According to optB88-vdW, a lead substitutional on silicon (Pb_{Si}) (4-fold site) in Sr2MgPd4Si3 [P-4m2] (1 of 12 replaced) (remark: doubtful: it includes the strain energy of another functional's geometry) has a substitution energy of 0.32 eV.
At the HSE06 hybrid DFT level, a neutral vacant aluminum site (Va_{Al}) (6-fold site) in aluminium sulphide [C2/m] (calculated in a cell of 60 atoms) shows a theoretical largest eigenvalue gap in the neighborhood of the Fermi level of 1.950 eV, a theoretical energy gap between occupied and unoccupied states of 0.000 eV, a total spin moment m_s of the cell of 3 μ_B and a max. atomic spin moment m_s of 0.449 μ_B. In experiments on undoped Al2S3 (P61), the band gap is 4.1 eV.
At the HSE06 hybrid DFT level, neutral interstitial sulfur (S_{i}) in Na2Nb2Se3S [P3m1] (calculated in a cell of 32 atoms) shows a maximum host-atom displacement of 0.416 Å.
At the GAM level, a neutral vacant strontium site (Va_{Sr}) in SrIr2B2 [Fddd] (30-atom supercell, referenced to the pure elements) (remark: doubtful: it includes the strain energy of another functional's geometry) shows a ΔE_f of 1.78 eV.